DFT-r2SCAN gives the (010) surface of SnGeO4 (Pmn21) (9.3 Å film) an ionisation energy of 8.6 eV.
DFT-PBEsol predicts that Bi_Nb (next to 6 N) in CN2Nb2Ta (P3m1) (1 in 8) has an electronic density of states near the Fermi level (within about 0.4 eV) of 0.401 states/eV per atom.
HSE06@PBE gives neutral Sb_Bi (site 1 of 2) in a sheet of Bi2InSbTe6 (20-atom cell) (remark: doubtful) an ionisation energy of 5.4 eV.
WC predicts that ordered PdGe0.5Si0.5 (Pmn2_1) has an electronic density of states near the Fermi level (within about 0.4 eV) of 0.291 states/eV per atom.